Task: estimate the DFT-PBE result for GeSi2N4 (space group Cc, No. 9) (+1% (010) biaxial strain).
Answer: longest distance from Ge to its first shell of neighbours 1.879 Å and strain normal to the (010) plane -0.600 %

Q: What does PET-MAD-S 1.6+D3(BJ) (machine-learned potential) give for Al2ScInN4 (space group R3m, No. 160) (remark: without LO-TO splitting)?
A: The highest zone-center phonon is 755 cm⁻¹.

Q: What does DFT-PBE give for HfTaNbN3 (space group Cm, No. 8) (under +2.25% shear between [001] and [010])?
A: The density of states within about 0.4 eV of the Fermi level is 0.321 states/eV per atom, the energy relative to the unstrained cell is 2.909 meV/atom and the shear stress is 3.776 GPa.

Task: estimate the TPSS result for HfTiW2Mo2 (space group Imm2, No. 44) (+1% (001) biaxial strain).
Answer: density of states within about 0.2 eV of the Fermi level 0.488 states/eV per atom

Task: estimate the PET-OMat-S (machine-learned potential) result for TiWAl6 (space group P4/mmm, No. 123).
Answer: lowest optical phonon at the zone centre (negative if imaginary) 126.1 cm⁻¹

Task: estimate the rev-vdW-DF2 result for VZrSe4 (space group P-6m2, No. 187) (with the lattice vectors of VReSe4).
Answer: density of states within about 0.2 eV of the Fermi level 0.430 states/eV per atom, spin polarisation near the Fermi level -17.49 % and largest spin moment on one atom 0.839 μB

Experimentally, NiAl (Pm-3m) has a = 2.88 Å (CsCl type, 298 K) and a density of 5.88 g/cm³ (polycrystal, 99.5% dense, field-sintered).
Q: What does DFT-PBE give for B2 NiAl (space group Pm-3m)?
A: The lattice constant a is 2.892 Å, the density is 5.882 g/cm³, the mean distance to the nearest neighbour is 2.504 Å, the shortest distance from Al to its first shell of neighbours is 2.504 Å and the longest distance from Al to its first shell of neighbours is 2.504 Å.

Task: estimate the GFN1-xTB (tight binding) result for InGa3N3Sb (space group P3m1, No. 156) (-1% (0001) biaxial strain).
Answer: volume 15.4 Å³ per atom